DFT results

- monoclinic Hf<sub>2</sub>TiSiO<sub>8</sub> (P2/m), at p = 6 GPa: rev-vdW-DF2 harmonic mean of the directional hole effective masses 1.841 m_e
- cubic Cr<sub>2</sub>AgS<sub>4</sub> (Fd-3m), ferromagnetic alignment: DFT (LDA) magnetic moment 0.72 Bohr magnetons per atom
- monoclinic SrNi<sub>2</sub>In<sub>2</sub> (C2/m): DFT-r2SCAN incompressibility 61 GPa
- tetragonal V<sub>8</sub>Ta (I4/mmm), under biaxial strain of -0.75% in the (001) plane: DFT-r2SCAN unit-cell parameter a 9.025 angstrom, lattice parameter c 3.046 angstrom, crystal density 7.878 g/cm³, avg. NN distance r<sub>NN</sub> 2.531 angstrom, shortest Ta nearest-neighbour distance 2.698 angstrom, first-shell Ta bond distance (max.) 3.054 angstrom
- NbHfPt2Se8 (C2/m): rev-vdW-DF2 (remark: doubtful: it includes the strain energy of another functional's geometry) E<sub>f</sub> -0.71 eV atom⁻¹
- hexagonal NaInPH (P6<sub>3</sub>mc): DFT-r2SCAN effective mass of electrons 0.15 m_e
- Ge3Si3N8 (R3), -1.5% uniaxial strain along [0001]: LC-ωPBE calculated lowest direct bandgap 10.71 eV
- orthorhombic Al<sub>3</sub>N<sub>2</sub>Sb (Immm): DFT-HSE06 average DOS within approximately ±0.2 eV of the Fermi level 0.243 states/eV per atom
- monoclinic Zr<sub>3</sub>CoBi (P2<sub>1</sub>/m): DFT-HSE06 mean atomic volume 21.0 Å^3/atom
- rhombohedral GaAl<sub>6</sub>Sb<sub>4</sub>As<sub>3</sub> (R3m): PET-MAD-S 1.6 (machine-learned potential) second-order elastic constant C<sub>44</sub> 29.40 GPa, isotropic Poisson ratio (VRH) 0.262, Vickers hardness predicted by an empirical model 4.889 GPa, isotropic aggregate V<sub>P</sub> 4.879 km s⁻¹, polycrystalline shear wave velocity 2.771 km s⁻¹, elastic-constant Debye temperature T<sub>D</sub> 307.5 K
- Ge3SeTe2 (Immm): AM05 E<sub>f</sub> -0.12 eV atom⁻¹
- tetragonal ordered MgS<sub>0.25</sub>Se<sub>0.5</sub>Te<sub>0.25</sub> (I-42m): PET-OMat-S (machine-learned potential) second-order elastic constant C<sub>44</sub> 21.37 GPa, isotropic Poisson ratio (VRH) 0.351, isotropic aggregate V<sub>P</sub> 4.590 km s⁻¹, polycrystalline shear wave velocity 2.200 km s⁻¹, elastic-constant Debye temperature T<sub>D</sub> 243.7 K
- tetragonal ordered HgSe<sub>0.5</sub>Te<sub>0.5</sub> (P-4m2), P-4m2 ordering, 67% unlike pairs: sX-LDA (remark: doubtful: it includes the strain energy of another functional's geometry) energy per atom referenced to the P-4m2-ordered phase with 33% unlike pairs 2.986 meV/atom
- orthorhombic TiNiSi<sub>3</sub> (Cmmm): MACE-MPA-0 (machine-learned potential) mean atomic volume 14.4 Å^3/atom
- tetragonal MoAg<sub>4</sub> (I4/mmm): EAM (force field) (remark: without LO-TO splitting) highest optical phonon frequency at Γ 185 cm⁻¹
- cubic YTiBr<sub>6</sub> (Fm-3m): DFT-PBEsol E<sub>f</sub> -1.55 eV atom⁻¹